Simulation summary

TiSnTe6 [Pm] by rVV10 => density of states within about 0.2 eV of the Fermi level 0.531 states/eV per atom
Ba2Ag [I4/mmm] by DFT (PBEsol) => density of states within about 0.2 eV of the Fermi level 0.934 states/eV per atom, mean Fermi velocity 3.870 10⁵ m/s, shear modulus (Hill average) 10.37 GPa, Young's modulus (Hill average) 25.95 GPa, elastic constant C11 37.22 GPa, elastic constant C12 10.05 GPa
AgCu [P4/mmm] by TPSS => density of states within about 0.2 eV of the Fermi level 0.290 states/eV per atom, mean Fermi velocity 10.04 10⁵ m/s
VRh [Cmmm], +4.5% biaxial strain in the (100) plane by DFT (r2SCAN) => density of states within about 0.2 eV of the Fermi level 0.569 states/eV per atom, mean Fermi velocity 2.964 10⁵ m/s, energy relative to the unstrained cell 57.88 meV/atom, mean in-plane stress, positive in tension 14.84 GPa
Sn<sub>2</sub>ZnY [P4/nmm, No. 129], (001) plane strained biaxially by +0.5% by r2SCAN+SOC => density of states within about 0.2 eV of the Fermi level 0.369 states/eV per atom, energy relative to the unstrained cell 0.442 meV/atom, mean in-plane stress, positive in tension 0.606 GPa
NiPtMo<sub>2</sub> [Cmmm, No. 65] by DFT (r2SCAN) => density of states within about 0.2 eV of the Fermi level 0.841 states/eV per atom, mean Fermi velocity 3.615 10⁵ m/s, Drude plasma energy (mean over directions) 6.008 eV, resistivity times mean free path, ρλ (mean over directions) 8.095 10⁻¹⁶ Ω m²
SrMgZnGa2 [I-4m2], at 3 GPa by WC => density of states within about 0.2 eV of the Fermi level 0.415 states/eV per atom
WC-type ZrTe by DFT (LDA) => density of states within about 0.2 eV of the Fermi level 0.149 states/eV per atom
SrN<sub>2</sub> [I4/mmm, No. 139] by DFT (LDA) => density of states within about 0.2 eV of the Fermi level 0.475 states/eV per atom, mean Fermi velocity 5.482 10⁵ m/s
AuAsS [Cm, No. 8] by HSE06+D3(BJ) (remark: doubtful) => density of states within about 0.2 eV of the Fermi level 0.302 states/eV per atom
NiSi [Pmmn, No. 59] by hybrid DFT (HSE06) => density of states within about 0.2 eV of the Fermi level 0.148 states/eV per atom
SnCu<sub>2</sub>BeTe<sub>4</sub> [I-42m, No. 121] by mBEEF => density of states within about 0.2 eV of the Fermi level 0.090 states/eV per atom
CoFe<sub>7</sub> [Im-3m, No. 229] by WC => density of states within about 0.2 eV of the Fermi level 0.827 states/eV per atom, spin polarisation near the Fermi level 31.89 %, largest spin moment on one atom 2.456 μB
Pd<sub>4</sub>Au [I4/mmm, No. 139] by MS-B86bl => density of states within about 0.2 eV of the Fermi level 1.176 states/eV per atom
Ta2MoZn [P4/mmm] by DFT (r2SCAN) => density of states within about 0.2 eV of the Fermi level 0.356 states/eV per atom, Drude plasma energy (mean over directions) 3.633 eV, Drude plasma energy (in the basal plane) 3.621 eV, Drude plasma energy (along c) 3.657 eV, resistivity times mean free path, ρλ (mean over directions) 20.32 10⁻¹⁶ Ω m², resistivity times mean free path, ρλ (in the basal plane) 20.36 10⁻¹⁶ Ω m²
InLaSi [P6<sub>3</sub>/mmc, No. 194] by hybrid DFT (HSE06) => density of states within about 0.2 eV of the Fermi level 0.161 states/eV per atom
InGaPSb [P3m1], -1% biaxial strain in the (0001) plane by LAK => density of states within about 0.2 eV of the Fermi level 0.098 states/eV per atom
Al<sub>4</sub>N<sub>3</sub>As [P3m1, No. 156], at 3 gigapascals by TM => density of states within about 0.2 eV of the Fermi level 0.154 states/eV per atom
delta-Ni<sub>2</sub>Al<sub>3</sub> by vdW-DF2 => density of states within about 0.2 eV of the Fermi level 0.271 states/eV per atom
Sn<sub>2</sub>YLi [I4/mmm, No. 139] by rev-vdW-DF2 => density of states within about 0.2 eV of the Fermi level 0.363 states/eV per atom, mean Fermi velocity 6.075 10⁵ m/s
Co<sub>5</sub>Ni [P2/m, No. 10], in the NiCu<sub>5</sub> lattice by DFT (PBEsol) => density of states within about 0.2 eV of the Fermi level 1.173 states/eV per atom, spin polarisation near the Fermi level -73.80 %, largest spin moment on one atom 1.747 μB
CoW<sub>3</sub> [Pm-3n, No. 223] by SCAN => density of states within about 0.2 eV of the Fermi level 0.888 states/eV per atom, spin polarisation near the Fermi level -25.48 %, largest spin moment on one atom 1.619 μB
IrO<sub>2</sub> [P4<sub>2</sub>/mnm, No. 136], +3% uniaxial deformation along [001] by HSEsol+SOC => density of states within about 0.2 eV of the Fermi level 0.266 states/eV per atom
ScZnGaIn [Pmmm] by DFT (PBEsol) => density of states within about 0.2 eV of the Fermi level 0.313 states/eV per atom, mean Fermi velocity 7.767 10⁵ m/s, shear modulus (Hill average) 53.60 GPa, Young's modulus (Hill average) 132.0 GPa, Drude plasma energy (mean over directions) 5.515 eV, resistivity times mean free path, ρλ (mean over directions) 14.04 10⁻¹⁶ Ω m²